Crystal	Space group	Method	Theoretical energy band gap [eV]	observed
BaNb2O3(AsO4)2	R-3m	HSE	3.65	-
Nb3N2	R-3c	HSE	0.00	-
CaBi6V4O20	P-1	HSE	4.16	-
Cu2CdSiTe2S2	C2	r2SCAN+rVV10	1.00	-
NaAu4F5	I4/m	HSE	0.33	-
ordered Cs0.75Li0.25Pb	Cmcm	HSE	0.72	-
orthorhombic CaMoO3	-	r2SCANh	0.99	-
SiAs4Te7	P-3m1	r2SCAN+rVV10	0.17	-
tolovkite (IrSbS)	P213	HSE	2.21	-
Sr2BeO3	C2/c	r²SCAN	4.27	-
Y2O2(CN2) (yttrium oxycyanamide)	P6_3/mmc	HSE	5.18	-
corundum-type V2O3	R-3c	HSE	1.70	V2O3 (phase not stated): band gap 0.6 eV (approximate, insulating phase below about 150 K)
Re2Co3Al	Cmmm	r²SCAN	0.00	-
Ca2BN2F	Pnma	HSE	4.13	-
CsPt2S3	R-3m	HSE	2.20	-
Rb2Na4Co2O5	P4_2/mnm	HSE	3.34	-
sarcopside Fe3(PO4)2	P21/c	r2SCAN+U	3.22	-
Al2(SeO4)3 (aluminum selenate)	R-3	r²SCAN	4.36	-
Mn2AlCr3S8	R-3m	HSE	2.32	-
Pb2O3 (lead sesquioxide)	P2_1/c	G0W0 with spin-orbit coupling	2.22	-
Bi12GeO20	I23	GW (G0W0 from r2SCAN)	3.82	band gap 3.2 eV (single crystal)
double perovskite Sr2ScTaO6	P2_1/c	r²SCAN	4.03	-
ScSe5	P-1	HSE	1.68	-
Li5GaF8	Cmmm	G0W0 with spin-orbit coupling	12.40	-